Simulation summary

Compound; Symmetry; System; Theory; Remark; Result
amorphous InGaZnO4 surface at a coverage of 6.9 OH per nm²; -; "C atom (in C5H14NOSn; bonded to H, 2 C and Sn) of the adsorbed product of the step O-Sn(iPr)(NMe2)2* + H2O → O-Sn(iPr)(NMe2)(OH)* + HNMe2 (earlier: Sn(iPr)(NMe2)3 binds at O-H and loses NMe2 as HNMe2), surface coverage 0.86 nm⁻²"; r2SCAN on r2SCAN+rVV10 geometries; "one small patch, and a learned potential made the glass; the surface is metastable, as it has a lower form; the product may have lower forms"; "ground-state q_Bader(C) -0.27 e; final-state partial charge on C from Bader analysis, including the charge of the core hole -1.14 e; Bader electrons gained by the adsorbate upon core-hole creation (overestimates the charge transfer) 0.22"
clean bixbyite Y2O3(111) surface; -; "C atom (in C2H5S; bonded to 3 H and C) of reacted EtSH (split into C2H5S (on Y) and H (on O)), surface coverage 0.52 nm⁻²"; PBEsol ΔSCF on r2SCAN+rVV10 geometries; "not checked against measurements; other products may be lower"; Eb(C 1s) − Eb(1s of C bonded to 3 H and C in gaseous EtSH) -1.16 eV
Ir(111) (clean surface); -; ordered monolayer of the sulfonic acid C8H18O3S (R-SO3H → RSO3* + ½ H2, R = octyl); optB88-vdW on rev-vdW-DF2 geometries; this kind of calculation missed its lab check; SAM packing density with the lowest energy per adsorbate (3.93 vs 4.49 vs 5.24) 3.93 molecules/nm²
rearranged bare C54-TiSi2(001) carrying 7.7 adsorbed F per nm²; -; surface area of 1.57 nm² per cell; r2SCAN+rVV10; a rebuilt layer, which a real surface needn't reach; "⟨q_Bader⟩ before modification, surface Ti sites taking up 1 added F 1.25 e; mean QTAIM (Bader) atomic charge of surface Ti in the modified surface, 1 added F attached 1.35 e; average length of intact back bonds to Si and Ti before modification, for surface Ti that bonds to 1 added F 2.653 Å; post-modification mean length of intact back-bonds to Si and Ti at surface Ti sites with 1 added F 2.694 Å"
β-Si3N4(0001) with 6.0 F and 6.0 NH per nm²; -; etch step (*N)2(*NH)SiF + CF4(g) → (*N)2SiF2 + *NH(CF3) (CF4 breaking the Si-N back bond (to *NH)), 1.50 nm² cell; r2SCAN+rVV10; "this method missed its lab check on barriers; a structure isn't fully relaxed"; "energy barrier from the adsorbed reactants to the transition state 4.45 eV; energy of the transition state with respect to the infinitely separated reactants 4.17 eV; activation energy Ea of the reverse reaction from an intermediate 1.60 eV; overall activation energy (maximum energy increase from any state to any subsequent state) 4.45 eV"
wurtzite AlN; P63mc; hafnium replacing aluminum next to titanium replacing aluminum, charge +1, spin 1/2, about Cs symmetry, nucleus: Al with 4 N at 1.86 to 1.89 Å, 3.24 Å from the atom with the most spin, mean of 2 alike; DD-PBE0 on HSE06 geometries; the isotropic part lacks core polarization; "²⁷Al Fermi contact coupling A_iso 4.44 MHz; ²⁷Al dipolar hyperfine coupling b (A∥ = a_iso + 2b) 0.73 MHz"
F-terminated α-quartz SiO2(0001) (9.7 F/nm²); -; etch step (*O)2SiF2 + HF(g) + NH3(g) → (*O)SiF3 + *OH + NH3(g) (HF breaking the Si-O back bond, with NH3 as the proton's relay), simulation cell of 1.44 nm²; RPBE//r2SCAN+rVV10; not checked against measurements; "reaction energy ΔEr (free reactants → free products) 0.29 eV; net energy change from separated reactants to separated products at the best site located -0.08 eV; reaction energy ΔEr (free reactants to adsorbed products, desorption excluded) 0.02 eV"
zircon-type HfSiO4; -; manganese replacing hafnium, charge +1, spin 2, about Cs symmetry, nucleus: Si with 4 O at 1.59 to 1.64 Å, 2.64 Å from the atom with the most spin; HSE06 hybrid DFT; the ground state is unsure; "net unpaired spin inside the atomic Voronoi polyhedron 0.004 electrons; spin-up minus spin-down s occupation in the atom's PAW sphere 0.002 electrons; p-projected spin magnetization within the atom's PAW sphere 0.002 electrons; d-orbital spin population in the atom's PAW sphere 0.001 electrons"
bare α-Al2O3(1-102); -; etch step PF3(g) → F (on 1 Al) + PF2 (on 2 Al and 1 O) (PF3 breaking its P-F bond), 1.22 nm² cell; r2SCAN+rVV10; "the saddle covers only a later part of the step; charges from the smooth valence density"; "Bader charge of the reacting Al atom at the transition state 2.52 e; Bader charge of the reacting O atom at the transition state -1.61 e; Bader charge of the reacting P atom at the transition state 2.29 e; Bader charge of the reacting F atom at the transition state -0.82 e"
CHCHCCHCH* → CHCHCCHC* + H* on Rh(100); -; -; harmonic transition-state theory on rev-vdW-DF2; this method missed its lab check on barriers; "log10 of the forward rate constant in s⁻¹ at 200 °C 3.8; log10 of the forward rate constant in s⁻¹ at 300 °C 5.5; log10 of the forward rate constant in s⁻¹ at 400 °C 6.7; 300 °C reverse rate constant per site at unit coverages, log10(k/s⁻¹) 7.4"
shorted capacitor of polar (Pca21) Hf0.5Zr0.5O2 (001) on Ti-ended TiN(111) and under RuAl(110); -; 8 cation planes thick, ordered alloy, rock-salt TiN and CsCl-type RuAl strained to fit the film, abrupt single-domain model, polarization counted from cubic fluorite, polarized toward the top interface; RPBE on r2SCAN+rVV10 geometries; the same calculation in HSE06 missed its lab check; "EC − EF at the interface that the polarisation points away from 0.89 eV; φBn at the interface where P points from the film into the electrode 1.67 eV; φBp at the interface where P points from the electrode into the film 3.29 eV; hole injection barrier at the electrode to which the polarization points 2.51 eV"
aqueous cleavage of the Si-O bond of Si(CH=CH2)(CH3)2-OSiH3 (a cluster model of a silylated oxide or low-k film) by HF2⁻; -; extra explicit waters: 3, etchant: 1 M, mechanism: direct (no adduct), path: alternative to the lowest found; ωB97M-V/C-PCM//B3LYP-D4; this method missed its lab check; ΔG‡ at 25 °C (maximum rise in G from the reactants or any prior minimum) 94.6 kJ/mol
polar orthorhombic HfO2; Pca21; magnesium replacing hafnium, net magnetization 1 μB (q = -1), 0 μB (q = -2); HISS; one charge is never the lowest (negative U); "offset ΔQ of the potential energy curve minima for charge states -1 and -2 3.21 amu^½ Å; maximum atomic displacement between charge states -1 and -2 0.18 Å"
Si/Ti-terminated Ti5Si3(0001) with one Si atom 2.6 Å below the surface replaced by Hf; -; -; BEEF-vdW on rescaled rev-vdW-DF2 geometries; the same calculation in rev-vdW-DF2 missed its lab check on pure metals; "formation energy of substitutional Hf on the Si site (referenced to the elemental solids) 3.52 eV; energy of the impurity at this site relative to the same kind of site 5.1 Å deep (negative means more stable here) -0.35 eV"
oxygen vacancy in amorphous In–W–O (In:W = 5:1); -; mean over sites, Fermi level at the conduction band minimum, against ½O2; r2SCAN meta-GGA; "a learned potential made the glass; not checked against measurements; single trapped electrons weren't searched, and may be lower in hybrids; at some sites another trap is over 1 eV lower"; E_f (q = 0) 3.75 eV
bare (001) facet of the β polymorph of Mo2N; -; ordered monolayer of the amine C18H39N (R-NH2 → RNH2*, R = octadecyl), coverage 5.54 molecules nm⁻², 1 per surface cell; optB88-vdW on rev-vdW-DF2 geometries; "not checked against measurements; r2SCAN+rVV10's magnetism here may be an artefact; the uncoated surface has a lower, rebuilt form"; reaction energy per molecule relative to the uncoated surface and gas-phase molecules (negative = favorable) -3.06 eV
cubic ScAl; Pm-3m; unsupported 0.68-nm-thick nanosheet with (111) faces, made, 7 atomic layers, Al-terminated on both sides, T = 300 K, transport along [10-1]; RPBE on rescaled r2SCAN geometries; not checked against measurements; "ballistic conductance per unit width at E − EF = -0.2 eV 4.39 G₀/nm; ballistic conductance per unit width at E − EF = -0.1 eV 2.66 G₀/nm; ballistic conductance per unit width at E − EF = +0.1 eV 3.25 G₀/nm; ballistic conductance per unit width at E − EF = +0.2 eV 2.46 G₀/nm"
acetic acid adsorbed on diamond(111), with one H on each top C atom; -; coverage 1.14 per nm², intact; r2SCAN+rVV10; -; "Q_Bader(adsorbate), net -0.02 e; vacuum level shift ΔE_vac due to adsorption -0.14 eV"
an O vacancy near the interface of amorphous Al2O3 on bixbyite In2O3(001); -; 2.5 Å into the bixbyite In2O3 from interface 2, at a site bonded to 4 In, Fermi level at the VBM of bixbyite In2O3, against O2 molecules; HISS; "one site in one model; not checked against measurements"; "E_f (q = +2) -2.23 eV; E_f (q = +1) 1.19 eV; E_f (q = 0) 4.65 eV"
Si2H6* + Cl* → SiH3SiH2* + HCl* on Si-terminated CoSi2(111) with a Cl precoverage of 9.0 per nm²; -; in-plane cell area 1.12 nm²; RPBE//rev-vdW-DF2; "the surface itself rearranges; the layer rearranges into a higher form than its reference, and a lower one may exist; the barrier may be too high, as the path starts above the reactants' lowest state; may include a further rebuilding of the surface"; Ea relative to separately adsorbed reactants 3.54 eV
gallium zinc oxide (amorphous, 2 Ga per 1 Zn); -; "Ga atom (neighbours O at 1.82, 1.85, 1.90 and 1.91 Å; nearest metal Ga at 3.02 Å; 2.16 Å from the defect) at an O vacancy (charge +2; the missing O was bonded to 2 Ga and 2 Zn; nearest metals Ga at 2.2 Å, Zn at 2.4 Å, Ga at 2.4 Å, Zn at 2.7 Å and Zn at 2.8 Å)"; r2SCAN ΔSCF; "not checked against measurements; a learned potential made the glass; without the cell's charged background, about 0.2 eV higher per unit of positive charge"; core-electron binding energy shift ΔCEBE of Ga 2p from the Ga mean in the defect-free film 0.64 eV
Ge vacancy near the SiO2/Ge(001) interface; -; 0.8 Å into the Ge from interface 1, at a site bonded to 2 Ge + 2 O; HSE06 hybrid DFT; "one site in one model; a metastable level; a nearby site is lower; a lower state of another sort isn't counted; includes a wider rearrangement of the stack; the carrier is trapped on other atoms nearby; not converged with the cell's size; this method missed its lab check"; "(-1/-2) charge transition level above the Ge VBM 0.60 eV; trap level depth Ec − Et for the -1/-2 transition, relative to Ec of germanium 0.07 eV; defect level (-1/-2) above EV of a-SiO2 3.98 eV; E_CBM(a-SiO2) − ε(-1/-2) 3.49 eV"
amorphous In-Ga-Zn oxide (In:Ga:Zn = 4:1:1); -; "In atom (bonded to 7 O; to 6 O without the defect; 3.94 Å from the defect) at interstitial H (charge -1; as H on metal; nearest metals Zn at 1.7 Å, In at 1.9 Å, In at 3.1 Å, Zn at 3.2 Å and In at 3.2 Å)"; LAK on r2SCAN geometries; "such values missed their lab check, which had only other elements; a learned potential made the glass; usually not the lowest form at this charge"; C_Q(¹¹⁵In) 85 MHz
wurtzite GaN; P63mc; beryllium replacing gallium next to fluorine replacing nitrogen, charge +1, Cs symmetry, local vibrational mode: the highest of 5; r2SCAN meta-GGA; -; mode frequency (harmonic) 795 cm^-1
isolated TiO2(101) slab of 6 cation layers cleaved from bulk anatase (I41/amd); -; 2×1 cell, bare, doped with 1 N for O and 1 F for O per 39 Å² cell, dopants in the second cation layer; r2SCAN+rVV10; not checked against measurements; "nitrogen dissolution energy (HF + NH3 in, H2O out) 1.504 eV per N; doping-induced shift of the dopant-side vacuum level relative to the far-side vacuum level -0.18 eV"
the aqueous cleavage of the In-P bond of In(OH)2(H2O)-PH2 (a cluster model of InP) by HF; -; 4 further explicit waters, etchant at 1 mol/L, a path on which the metal first binds the new group; B3LYP-D4/C-PCM; "this method missed its lab check; the metal has fewer neighbors than in many solids, so may react far more easily than its film; the metal may hold too few waters; ωB97M-V's barriers on metals are below measured ones"; Gibbs energy change at 25 °C on going from the structure at the foot of the ωB97M-V barrier to the one at its top 78.0 kJ/mol
the reaction SiH3CH3* → SiH2CH3* + H* on Ru/Si-terminated CsCl-type RuSi(110) precovered with 3.1 PF3 per nm²; -; 0.97 nm² cell; harmonic transition-state theory on rev-vdW-DF2; "this method missed its lab check on clean surfaces' barriers; it may split as it lands"; "log10 of the forward rate constant in s⁻¹ at 200 °C 10.7; log10 of the forward rate constant in s⁻¹ at 300 °C 11.2; log10 of the forward rate constant in s⁻¹ at 400 °C 11.5"
monoclinic Ga2O3; -; iron replacing gallium next to hafnium replacing gallium, charge +1, spin 5/2, on the Ga site with 6 O at a mean 2.00 Å and the Ga site with 6 O at a mean 2.00 Å, about C1 symmetry, nucleus: Ga with 4 O at 1.83 to 1.86 Å, 3.29 Å from the atom with the most spin; PBEsol on HSE06 geometries; -; "⁶⁹Ga nuclear quadrupole coupling eQV_zz/h 13.4 MHz; net unpaired spin inside the atomic Voronoi polyhedron 0.010 electrons"
RuH on Al/Ru-terminated RuAl(110); -; -; r2SCAN+rVV10//rev-vdW-DF2; "the same calculation in rev-vdW-DF2 missed its lab check; the slab's lower magnetic state isn't used"; formation energy using bulk ruthenium and the gas-phase H2 molecule as references 1.18 eV
an intermediate of the gas-phase ligand exchange Ni(CH2CHCH2)Cp + Al(C2H5)3 → Ni(C2H5)Cp + Al(CH2CHCH2)(C2H5)2; -; singlet, with both the old and the new bonds; PBE0-D3(BJ)//ωB97X-D3(BJ); not checked against measurements; relative enthalpy at 298 K (vs. separated reactants) -15.3 kJ/mol
LaF3 (0001) surface; -; "ligand transfer F* + BCl3 → Cl* + BFCl2, which hands Cl to a top La atom (originally bonded to 9 F; already with 1 Cl in place of as many F), surface area of 1.33 nm² per cell"; rev-vdW-DF2//r2SCAN+rVV10; "not checked against measurements; other bonds change too"; energy of the separated products relative to the most strongly bound state found 1.02 eV
bare (0001)-oriented Ru; -; "band of the antisymmetric W-F stretch of F bonded to Ru and W (the lower in wavenumber of 2 such; one mode per cell) at the reacting site after the step WF6 → WF5* + F*, in-plane cell area of 1.0 nm²"; r2SCAN+rVV10; "such values missed their lab check in r2SCAN+rVV10; the product may have lower forms"; harmonic normal-mode frequency 411 cm^-1